formula & symmetry & case & theory & remark & result \\
\hline
BaSn & Cmcm & - & r2SCAN meta-GGA & - & magnetization M 0.0 Bohr magnetons per atom \\
orthorhombic Na$_{3}$Mg$_{4}$Sn$_{4}$ & Immm & - & r2SCAN+rVV10 & - & ΔH$_{f}$ -0.2 eV per atom \\
trigonal LaAgCdAs$_{2}$ & P3m1 & - & r2SCAN+rVV10 & - & modulus of rigidity 30 GPa; E 80 GPa \\
rhombohedral Bi$_{2}$SeS$_{2}$ & R$\bar{3}$m & - & HSE06 hybrid DFT & - & calculated minimum direct band gap 1.41 eV \\
orthorhombic Ca$_{7}$Sn$_{3}$O$_{2}$(010) slab & Cmmm & - & r2SCAN meta-GGA & on (010), N next to Ca and Sn, H to Sn & DFT-r2SCAN energy of side-by-side NH$_{3}$ dissociation products -0.51 eV \\
W3I7 & C2/c & (010) surface & r2SCAN meta-GGA & - & E$_{vac}$ − E$_{VBM}$ 5.9 eV \\
monoclinic Ag$_{16}$CuZn$_{7}$Sn$_{8}$Te$_{8}$S$_{24}$(20$\bar{1}$) slab & Cm & - & r2SCAN+rVV10 & - & E$_{surf}$ 0.5 J/m² \\
CaC2-type BaO$_{2}$ & - & - & an estimate of Ce³⁺'s light (r2SCAN+U ΔSCF and a learned potential's force constants, scaled to measurement) & - & predicted energy of the 5d–4f luminescence of Ce³⁺ 2.76 eV \\
rhombohedral CaMg$_{6}$O(AsO$_{4}$)$_{4}$ & R$\bar{3}$m & - & r2SCAN meta-GGA & - & V/N 11 Å³/atom \\
cubic Pd$_{3}$TlH & Pm$\bar{3}$m & - & r2SCAN meta-GGA & - & mass per unit volume 12.69 g/cm^3; signed distance to the hull of all other phases (positive above) -36 meV per atom; atomisation energy per atom 3.62 eV per atom; Fermi-level density of states 0.08 per eV per atom \\
cubic Mg$_{3}$ZnTe$_{4}$ & P$\bar{4}$3m & - & r2SCAN meta-GGA & - & ΔH$_{f}$ -0.9 eV per atom \\
orthorhombic TaMoB$_{2}$ & Amm2 & - & r2SCAN meta-GGA & - & mass per unit volume 11.53 g/cm^3; signed distance to the hull of all other phases (positive above) -5 meV per atom; atomisation energy per atom 7.20 eV per atom; Fermi-level density of states 0.37 per eV per atom \\
tetragonal Zn$_{2}$SnGeN$_{4}$ & I$\bar{4}$ & - & HSE06 hybrid DFT & - & ΔH$_{f}$ -0.1 eV per atom \\
Ge23RuO48 & C2 & - & r2SCANh & - & ΔH$_{f}$ -1.7 eV per atom \\
Be2SnSiP4 & I-4 & interstitial Al & a hydrogen-like model (on r2SCAN's band mass) & a hydrogen-like estimate & E$_{C}$ − E$_{D}$ 0.04 eV \\
monoclinic Cr$_{5}$Te$_{4}$Se$_{4}$ & C2/m & - & r2SCAN meta-GGA & - & particle elongation (Gibbs–Wulff construction) 1.25; equilibrium crystal shape (ECS) flatness 1.13; Wulff area ratio A$_{hkl}$/A$_{total}$ for the dominant form 57 %; area-averaged γ of the equilibrium crystal shape (ECS) 0.43 J/m²; E$_{form}$ (5 nm NP) -0.521 eV per atom; ECS sphericity 0.85 \\